Calculated properties

With MVS, we obtain for SrCaSnPbTe4 in P2/m, no. 10 ([010] axis strained uniaxially by +2%) a hole effective mass (harmonic mean over directions) of 0.339 m0.

Calculations on AuCl3 in P21/c (+1% biaxial strain in the (001) plane) with DFT (LDA) (remark: doubtful) yield a hole effective mass (harmonic mean over directions) of 2.991 m0.

Calculations on Pb2Zn2SSe3 in P3m1 with DFT-PBEsol yield a hole effective mass (harmonic mean over directions) of 0.450 m0.

With DFT (LDA), we obtain for Ca2AuO2Cl in R-3m (+2% biaxial strain in the (0001) plane) (remark: doubtful) a hole effective mass (harmonic mean over directions) of 6.213 m0.

Calculations on CaSnO3 in P4/mbm, no. 127 with DFT-r2SCAN yield a hole effective mass (harmonic mean over directions) of 1.028 m0 and a median optical transition energy of 9.195 eV.

With DFT-r2SCAN, we obtain for MgZn4Se2Te3 in R3m, no. 160 ([11-20] axis strained uniaxially by -2%) a hole effective mass (harmonic mean over directions) of 0.297 m0, a strain energy of 2.324 meV/atom and a uniaxial normal stress (compression negative) of -1.352 GPa.

Calculations on MgZn3S4 in P3m1 with r2SCAN+D4 yield a hole effective mass (harmonic mean over directions) of 0.539 m0.

Calculations on NaLiV2Se3S in C2/m, no. 12 ((001)-plane biaxial strain: +3%) with r2SCAN+D3(BJ) yield a hole effective mass (harmonic mean over directions) of 1.251 m0, a strain energy of 14.44 meV/atom and an avg. in-plane stress (+ = tension) of 4.300 GPa.

With DFT-r2SCAN, we obtain for LaYO3 in Imma, no. 74 ((100)-plane biaxial strain: -2%) (remark: doubtful) a hole effective mass (harmonic mean over directions) of 1.170 m0.

With mBJ, we obtain for Cs3Rb2AuSbP in R3m, no. 160 a hole effective mass (harmonic mean over directions) of 1.242 m0.

With r2SCAN+D3(BJ), we obtain for CBr4 in Cmc21, no. 36 a hole effective mass (harmonic mean over directions) of 1.656 m0.

Calculations on LaAlTa2O8 in I-4, no. 82 with DFT-PBEsol yield a hole effective mass (harmonic mean over directions) of 1.545 m0.